crystal & space group & case & expt. & method & remark & result \\
\hline
Al6PAs5 & Pm & -4.5% biaxial strain in the (001) plane, other dimensions held & - & GFN1-xTB (tight binding) & - & strain energy per atom 50.66 meV/atom; mean biaxial stress (tension positive) -9.158 GPa \\
GaAlPAs & P3m1 & - & - & DFT (PBEsol) & - & lattice parameter a 3.925 Å; c-axis lattice parameter 12.90 Å; theoretical density 3.909 g/cm3; avg. NN distance r$_{NN}$ 2.395 Å; smallest first-neighbour distance of gallium 2.367 Å; longest Ga bond length in the first coordination shell 2.451 Å \\
Al$_4$P$_3$Bi & Amm2, #38 & - & - & r2SCAN meta-GGA & without LO-TO splitting & top zone-centre optical mode 432 cm-1 \\
AlB$_2$N$_3$ & Cmc2$_1$, #36 & - & - & GW (G₀W₀@PBE) & - & calculated E$_g$ (direct) 5.968 eV \\
W$_3$ZrSe$_8$ & Pmm2, #25 & uniaxially strained by -1% along [001] & - & PBE+D3(BJ) & - & density of electronic states g(E) within roughly 0.4 eV on either side of the Fermi level 0.324 states/eV per atom; strain energy per atom 1.152 meV/atom; uniaxial stress (tension positive) -1.652 GPa \\
NbWSe2Te2 & P-6m2 & - & - & DFT (PBE) & - & density of electronic states g(E) within roughly 0.2 eV on either side of the Fermi level 0.574 states/eV per atom \\
NaH$_6$TeO$_6$F & R3, #146 & uniaxially strained by -2.4% along [0001], zero transverse strain & - & DFT (PBEsol) & - & calculated band-gap energy 3.39 eV \\
AlPO$_4$ & P2$_1$, #4 & - & AlPO4 (phase not stated): optical gap 8.1 eV & PBE0@PBE & - & calculated band-gap energy 8.11 eV \\
NbW$_3$ & Cmmm, #65 & (001) plane strained biaxially by -3% & - & DFT (PBEsol) & - & longest Nb bond length in the first coordination shell 2.818 Å; strain perpendicular to the (001) plane 2.651 % \\
Ni3CuAl4 & R-3m & +1% biaxial strain in the (0001) plane & - & DFT (PBEsol) & - & density of electronic states g(E) within roughly 0.2 eV on either side of the Fermi level 0.338 states/eV per atom; strain energy per atom 2.703 meV/atom; mean biaxial stress (tension positive) 3.576 GPa \\
Ta4Nb3C7 & R-3m & -3% biaxial strain in the (0001) plane & - & DFT (PBE) & - & density of electronic states g(E) within roughly 0.4 eV on either side of the Fermi level 0.320 states/eV per atom \\
CdHgZnSe$_3$ & Imm2, #44 & - & - & PET-OMat-S (machine-learned potential) & - & compression modulus 47 GPa \\